Computed values

r2SCAN+U gives Rb$_2$KCrF$_6$ (Fm$\bar{3}$m, cubic) a gap slope with pressure of 32.1 meV/GPa, a theoretical gap slope with log volume of -1.39 eV, a theoretical least direct gap slope with log volume of -1.39 eV, a log moment slope with log volume of 0.03 and a hydrostatic bulk modulus of 43.1 GPa.

DFT-r2SCAN predicts that Ba$_4$TiRu$_3$O$_{12}$ (R$\bar{3}$m, rhombohedral) has a gap slope with pressure of -11.3 meV/GPa, a theoretical gap slope with log volume of 1.50 eV, a theoretical least direct gap slope with log volume of 1.00 eV, a log moment slope with log volume of 0.68 and a hydrostatic bulk modulus of 133 GPa.

DFT-r2SCAN gives BaTa$_4$O$_{11}$ (R32, rhombohedral) a gap slope with pressure of 17.1 meV/GPa, a theoretical gap slope with log volume of -3.22 eV, a theoretical least direct gap slope with log volume of -3.95 eV and a hydrostatic bulk modulus of 189 GPa.

DFT-r2SCAN predicts that La$_2$NHTe (I$\bar{4}$m2, tetragonal) has a gap slope with pressure of -26.3 meV/GPa, a theoretical gap slope with log volume of 1.74 eV, a theoretical least direct gap slope with log volume of 0.59 eV and a hydrostatic bulk modulus of 66.1 GPa.

DFT-r2SCAN predicts that HgZrF6 (Fm-3m) has a gap slope with pressure of 49.5 meV/GPa, a theoretical gap slope with log volume of -3.51 eV, a theoretical least direct gap slope with log volume of -3.42 eV and a hydrostatic bulk modulus of 70.9 GPa.

DFT-r2SCAN gives Sr2BiGaO6 (P21/c) a gap slope with pressure of 39.3 meV/GPa, a theoretical gap slope with log volume of -5.71 eV, a theoretical least direct gap slope with log volume of -5.61 eV and a hydrostatic bulk modulus of 145 GPa.

r2SCAN+U gives Ba$_3$FeRhO$_6$ (R$\bar{3}$c, rhombohedral) a gap slope with pressure of 13.3 meV/GPa, a theoretical gap slope with log volume of -1.55 eV, a theoretical least direct gap slope with log volume of -1.55 eV, a log moment slope with log volume of 0.03 and a hydrostatic bulk modulus of 117 GPa.

DFT-r2SCAN gives BaBiBS4 (C2/m) a gap slope with pressure of -109 meV/GPa, a theoretical gap slope with log volume of 2.57 eV, a theoretical least direct gap slope with log volume of 2.28 eV and a hydrostatic bulk modulus of 23.5 GPa.

DFT-r2SCAN gives RbF·H$_2$O (Pnma, orthorhombic) a gap slope with pressure of 160 meV/GPa, a theoretical gap slope with log volume of -3.59 eV, a theoretical least direct gap slope with log volume of -3.63 eV and a hydrostatic bulk modulus of 22.4 GPa.

r2SCAN+U gives Mg$_2$Mn$_2$Ta$_2$O$_9$ (P$\bar{3}$c1, trigonal) a gap slope with pressure of -36.7 meV/GPa, a theoretical gap slope with log volume of 5.92 eV, a theoretical least direct gap slope with log volume of 5.79 eV, a log moment slope with log volume of 0.12 and a hydrostatic bulk modulus of 161 GPa.

DFT-r2SCAN gives KTl(CN)$_4$ (potassium tetracyanothallate(III)) (I4$_1$/a, tetragonal) a gap slope with pressure of -114 meV/GPa, a theoretical gap slope with log volume of 1.16 eV, a theoretical least direct gap slope with log volume of 0.79 eV and a hydrostatic bulk modulus of 10.2 GPa.

r2SCAN+rVV10 gives MgHg$_2$Te$_3$ (Cc, monoclinic) a gap slope with pressure of 75.3 meV/GPa, a theoretical gap slope with log volume of -3.11 eV, a theoretical least direct gap slope with log volume of -3.11 eV and a hydrostatic bulk modulus of 41.4 GPa.

r2SCAN+U gives NaCo(SO4)F·2H2O (P2_1/m) a gap slope with pressure of -4.5 meV/GPa, a theoretical gap slope with log volume of 0.20 eV, a theoretical least direct gap slope with log volume of 0.19 eV, a log moment slope with log volume of 0.00 and a hydrostatic bulk modulus of 44.6 GPa.

DFT-r2SCAN gives Li2CdSiO4 (Pnma) a gap slope with pressure of 25.7 meV/GPa, a theoretical gap slope with log volume of -2.12 eV, a theoretical least direct gap slope with log volume of -3.65 eV and a hydrostatic bulk modulus of 82.4 GPa.

r2SCAN+rVV10 predicts that Ag$_2$SnSeS$_2$ (Cmc2$_1$, orthorhombic) has a gap slope with pressure of 12.7 meV/GPa, a theoretical gap slope with log volume of -0.67 eV, a theoretical least direct gap slope with log volume of -0.67 eV and a hydrostatic bulk modulus of 53.1 GPa.

r2SCAN+rVV10 predicts that C$_{26}$H$_{48}$Cl$_2$P$_2$Pd (P1, triclinic) has a gap slope with pressure of 36.9 meV/GPa, a theoretical gap slope with log volume of -0.45 eV, a theoretical least direct gap slope with log volume of -0.71 eV and a hydrostatic bulk modulus of 12.3 GPa.

DFT-r2SCAN predicts that Cs$_3$BiV$_2$O$_8$ (P$\bar{3}$m1, trigonal) has a gap slope with pressure of -23.8 meV/GPa, a theoretical gap slope with log volume of 1.06 eV, a theoretical least direct gap slope with log volume of 1.04 eV and a hydrostatic bulk modulus of 44.5 GPa.

r2SCAN+rVV10 predicts that InSnTe (R$\bar{3}$m, rhombohedral) has a gap slope with pressure of 31.4 meV/GPa, a theoretical gap slope with log volume of -0.82 eV, a theoretical least direct gap slope with log volume of -0.82 eV and a hydrostatic bulk modulus of 26.1 GPa.

r2SCAN+U predicts that Mn$_2$PtO$_6$ (P321, trigonal) has a gap slope with pressure of 25.0 meV/GPa, a theoretical gap slope with log volume of -5.53 eV, a theoretical least direct gap slope with log volume of -5.41 eV, a log moment slope with log volume of 0.83 and a hydrostatic bulk modulus of 222 GPa.

r2SCAN+rVV10 gives C$_{12}$H$_{21}$NO$_4$ (P1, triclinic) a gap slope with pressure of -41.0 meV/GPa, a theoretical gap slope with log volume of 0.38 eV, a theoretical least direct gap slope with log volume of 0.16 eV and a hydrostatic bulk modulus of 9.4 GPa.

DFT-r2SCAN predicts that AgIn(BF4)2 (P-3) has a gap slope with pressure of -137 meV/GPa, a theoretical gap slope with log volume of 1.63 eV, a theoretical least direct gap slope with log volume of 1.47 eV and a hydrostatic bulk modulus of 11.8 GPa.

DFT-r2SCAN predicts that CaSO$_3$ (calcium sulfite) (P2$_1$/m, monoclinic) has a gap slope with pressure of -9.7 meV/GPa, a theoretical gap slope with log volume of 0.66 eV, a theoretical least direct gap slope with log volume of 0.70 eV and a hydrostatic bulk modulus of 68.7 GPa.

DFT-r2SCAN predicts that MgAl$_{10}$O$_{16}$ (R3m, rhombohedral) has a gap slope with pressure of 45.2 meV/GPa, a theoretical gap slope with log volume of -9.39 eV and a hydrostatic bulk modulus of 208 GPa.

r2SCAN+U gives Sr$_8$Fe$_2$Ru$_2$O$_{13}$ (C2/m, monoclinic) a gap slope with pressure of -1.3 meV/GPa, a theoretical gap slope with log volume of 0.13 eV, a theoretical least direct gap slope with log volume of 0.08 eV, a log moment slope with log volume of 0.25 and a hydrostatic bulk modulus of 101 GPa.

r2SCAN+U gives MgGa$_2$VO$_6$ (P1, triclinic) a gap slope with pressure of -9.3 meV/GPa, a theoretical gap slope with log volume of 1.85 eV, a theoretical least direct gap slope with log volume of 1.65 eV, a log moment slope with log volume of 0.39 and a hydrostatic bulk modulus of 198 GPa.

r2SCAN+U predicts that CuCrAsO$_6$ (P4$_2$nm, tetragonal) has a gap slope with pressure of 14.0 meV/GPa, a theoretical gap slope with log volume of -3.18 eV, a theoretical least direct gap slope with log volume of -3.01 eV, a log moment slope with log volume of 0.83 and a hydrostatic bulk modulus of 227 GPa.

r2SCAN+rVV10 gives C$_{14}$H$_8$N$_2$O$_4$ (Pc, monoclinic) a gap slope with pressure of -215 meV/GPa, a theoretical gap slope with log volume of 2.73 eV, a theoretical least direct gap slope with log volume of 2.35 eV and a hydrostatic bulk modulus of 12.7 GPa.

DFT-r2SCAN predicts that KTeF$_5$ (potassium pentafluorotellurate) (Pbcm, orthorhombic) has a gap slope with pressure of -17.5 meV/GPa, a theoretical gap slope with log volume of 0.26 eV, a theoretical least direct gap slope with log volume of -0.15 eV and a hydrostatic bulk modulus of 15.0 GPa.

DFT-r2SCAN predicts that LiGaCr$_4$Se$_8$ (F$\bar{4}$3m, cubic) has a gap slope with pressure of -10.1 meV/GPa, a theoretical gap slope with log volume of 0.66 eV, a theoretical least direct gap slope with log volume of 0.86 eV, a log moment slope with log volume of 0.47 and a hydrostatic bulk modulus of 65.5 GPa.

DFT-r2SCAN predicts that KLa$_2$NbO$_6$ (C2/m, monoclinic) has a gap slope with pressure of 2.6 meV/GPa, a theoretical gap slope with log volume of -0.26 eV, a theoretical least direct gap slope with log volume of -0.25 eV and a hydrostatic bulk modulus of 98.4 GPa.

r2SCAN+rVV10 gives RbRe3Br10 (C2/m) a gap slope with pressure of -63.8 meV/GPa, a theoretical gap slope with log volume of 0.99 eV, a theoretical least direct gap slope with log volume of 0.92 eV and a hydrostatic bulk modulus of 15.5 GPa.

r2SCAN+rVV10 predicts that C$_{20}$H$_{28}$Cd$_3$N$_2$O$_{20}$ (P$\bar{1}$, triclinic) has a gap slope with pressure of -167 meV/GPa, a theoretical gap slope with log volume of 3.39 eV, a theoretical least direct gap slope with log volume of 3.05 eV and a hydrostatic bulk modulus of 20.3 GPa.